Calculated properties

r²SCAN + Boltzmann transport with a constant mean free path run on YPdSn [#62], r2SCAN-relaxed structure, b < a < c (remark: this method missed its lab check) finished: 1/(e·abs(mean R_H)) at 295 K = 2.25 ×10²² cm⁻³, 295 K Hall mobility per nm of MFP = 1.47 cm²/(V s)
PBEsol + Boltzmann transport with a constant mean free path run on alpha-Ta5Si3 [I4/mcm], r2SCAN structure (remark: the same calculation in r2SCAN missed its lab check) finished: 1/(e·abs(mean R_H)) at 295 K = 1.36 ×10²² cm⁻³, 295 K Hall mobility per nm of MFP = 2.67 cm²/(V s)
LAK + Boltzmann transport with a constant mean free path run on D019 MgCd3 [P63/mmc], r2SCAN structure (remark: the same calculation in r2SCAN missed its lab check) finished: 1/(e·abs(mean R_H)) at 295 K = 17.6 ×10²² cm⁻³, 295 K Hall mobility per nm of MFP = 0.253 cm²/(V s)
PBEsol + Boltzmann transport with a constant mean free path run on KRh2As2 [#139], structure optimized with r2SCAN (remark: the same calculation in r2SCAN missed its lab check; so anisotropic that a polycrystal's value can lie far from the mean) finished: 1/(e·abs(mean R_H)) at 295 K = 0.862 ×10²² cm⁻³, 295 K Hall mobility per nm of MFP = 2.98 cm²/(V s)
r²SCAN with spin–orbit coupling + Boltzmann transport with a constant mean free path run on CsK2 [#194], structure optimized with r2SCAN (remark: the same calculation in r2SCAN missed its lab check) finished: 1/(e·abs(mean R_H)) at 295 K = 1.36 ×10²² cm⁻³, 295 K Hall mobility per nm of MFP = 1.24 cm²/(V s)
r²SCAN + Boltzmann transport with a constant mean free path run on HfMoSi [#62], r2SCAN-relaxed structure, b < a < c (remark: this method missed its lab check; the bands' parts of the mean Hall coefficient nearly cancel, so unequal scattering could change even its sign) finished: 1/(e·abs(mean R_H)) at 295 K = 6.29 ×10²² cm⁻³, 295 K Hall mobility per nm of MFP = 0.453 cm²/(V s)
PBEsol + Boltzmann transport with a constant mean free path run on CsCl-type MgRh [Pm-3m], r2SCAN structure (remark: the same calculation in r2SCAN missed its lab check) finished: 1/(e·abs(mean R_H)) at 295 K = 6.02 ×10²² cm⁻³, 295 K Hall mobility per nm of MFP = 1.36 cm²/(V s)
PBEsol + Boltzmann transport with a constant mean free path run on monoclinic cobalt monogermanide [#12], r2SCAN-relaxed structure, b < c < a (remark: the same calculation in r2SCAN missed its lab check; so anisotropic that a polycrystal's value can lie far from the mean) finished: 1/(e·abs(mean R_H)) at 295 K = 9.92 ×10²² cm⁻³, 295 K Hall mobility per nm of MFP = 0.527 cm²/(V s)
HSE06 + Boltzmann transport with a constant mean free path run on L12 Al3Sc [Pm-3m], r2SCAN structure (remark: the same calculation in r2SCAN missed its lab check) finished: 1/(e·abs(mean R_H)) at 295 K = 20.8 ×10²² cm⁻³, 295 K Hall mobility per nm of MFP = 0.226 cm²/(V s)
HSE06 + Boltzmann transport with a constant mean free path run on Ti4P3 [#220], structure optimized with r2SCAN (remark: the same calculation in r2SCAN missed its lab check) finished: 1/(e·abs(mean R_H)) at 295 K = 1.97 ×10²² cm⁻³, 295 K Hall mobility per nm of MFP = 1.92 cm²/(V s)
r²SCAN + Boltzmann transport with a constant mean free path run on BaNi12B6 [#166], structure optimized with r2SCAN (remark: this method missed its lab check; the bands' parts of the mean Hall coefficient nearly cancel, so unequal scattering could change even its sign) finished: 1/(e·abs(mean R_H)) at 295 K = 6.57 ×10²² cm⁻³, 295 K Hall mobility per nm of MFP = 0.601 cm²/(V s)
PBEsol + Boltzmann transport with a constant mean free path run on Sr2PbGe2 [#65], DFT-r2SCAN optimised structure, a_0 < c_0 < b_0 (remark: the same calculation in r2SCAN missed its lab check) finished: 1/(e·abs(mean R_H)) at 295 K = 2.61 ×10²² cm⁻³, 295 K Hall mobility per nm of MFP = 1.10 cm²/(V s)
r²SCAN with spin–orbit coupling + Boltzmann transport with a constant mean free path run on YCBr [#12], r2SCAN-relaxed structure, b < a < c (remark: the same calculation in r2SCAN missed its lab check; without dispersion, so weakly bound layers or chains may lie too far apart; so anisotropic that a polycrystal's value can lie far from the mean; numerically unsure, as it hardly conducts in one direction) finished: 1/(e·abs(mean R_H)) at 295 K = 1.25 ×10²² cm⁻³
LAK + Boltzmann transport with a constant mean free path run on MoGe2 [Pnma], r2SCAN structure, axes b < a < c (remark: the same calculation in r2SCAN missed its lab check) finished: 1/(e·abs(mean R_H)) at 295 K = 0.589 ×10²² cm⁻³, 295 K Hall mobility per nm of MFP = 0.843 cm²/(V s)
PBEsol + Boltzmann transport with a constant mean free path run on Ru2B3 [#194], structure optimized with r2SCAN (remark: the same calculation in r2SCAN missed its lab check) finished: 1/(e·abs(mean R_H)) at 295 K = 2.81 ×10²² cm⁻³, 295 K Hall mobility per nm of MFP = 1.50 cm²/(V s)
r²SCAN + Boltzmann transport with a constant mean free path run on LaMgGa [#189], structure optimized with r2SCAN (remark: this method missed its lab check; the bands' parts of the mean Hall coefficient nearly cancel, so unequal scattering could change even its sign; so anisotropic that a polycrystal's value can lie far from the mean) finished: 1/(e·abs(mean R_H)) at 295 K = 0.171 ×10²² cm⁻³, 295 K Hall mobility per nm of MFP = 2.64 cm²/(V s)
HSE06 + Boltzmann transport with a constant mean free path run on CaCuIn2 [Cmcm], r2SCAN structure, axes a < c < b (remark: the same calculation in r2SCAN missed its lab check) finished: 1/(e·abs(mean R_H)) at 295 K = 6.26 ×10²² cm⁻³, 295 K Hall mobility per nm of MFP = 0.508 cm²/(V s)
r²SCAN + Boltzmann transport with a constant mean free path run on BaNiSn3 [#107], structure optimized with r2SCAN (remark: this method missed its lab check; the bands' parts of the mean Hall coefficient nearly cancel, so unequal scattering could change even its sign) finished: 1/(e·abs(mean R_H)) at 295 K = 3.28 ×10²² cm⁻³, 295 K Hall mobility per nm of MFP = 0.963 cm²/(V s)
r²SCAN + Boltzmann transport with a constant mean free path run on Li2Ni12P7 [#174], structure optimized with r2SCAN (remark: this method missed its lab check; so anisotropic that a polycrystal's value can lie far from the mean) finished: 1/(e·abs(mean R_H)) at 295 K = 3.40 ×10²² cm⁻³, 295 K Hall mobility per nm of MFP = 0.996 cm²/(V s)
LAK + Boltzmann transport with a constant mean free path run on NiAs-type CuSn, structure optimized with r2SCAN (remark: the same calculation in r2SCAN missed its lab check) finished: 1/(e·abs(mean R_H)) at 295 K = 15.1 ×10²² cm⁻³, 295 K Hall mobility per nm of MFP = 0.431 cm²/(V s)
r²SCAN with spin–orbit coupling + Boltzmann transport with a constant mean free path run on Lu5Ir3 [P63/mcm], r2SCAN structure (remark: the same calculation in r2SCAN missed its lab check; the mean Hall coefficient's sign depends on the scattering that is assumed; may not be converged) finished: 1/(e·abs(mean R_H)) at 295 K = 7.96 ×10²² cm⁻³, 295 K Hall mobility per nm of MFP = 0.222 cm²/(V s)
r²SCAN + Boltzmann transport with a constant mean free path run on NiAs-type platinum monobismuthide, structure optimized with r2SCAN (remark: this method missed its lab check) finished: 1/(e·abs(mean R_H)) at 295 K = 4.83 ×10²² cm⁻³, 295 K Hall mobility per nm of MFP = 1.30 cm²/(V s)
PBEsol + Boltzmann transport with a constant mean free path run on ZrMoGe [Pnma], r2SCAN structure, axes b < a < c (remark: the same calculation in r2SCAN missed its lab check) finished: 1/(e·abs(mean R_H)) at 295 K = 3.31 ×10²² cm⁻³, 295 K Hall mobility per nm of MFP = 0.900 cm²/(V s)
PBEsol + Boltzmann transport with a constant mean free path run on CaNiGe [#129], structure optimized with r2SCAN (remark: the same calculation in r2SCAN missed its lab check; so anisotropic that a polycrystal's value can lie far from the mean) finished: 1/(e·abs(mean R_H)) at 295 K = 4.43 ×10²² cm⁻³, 295 K Hall mobility per nm of MFP = 1.17 cm²/(V s)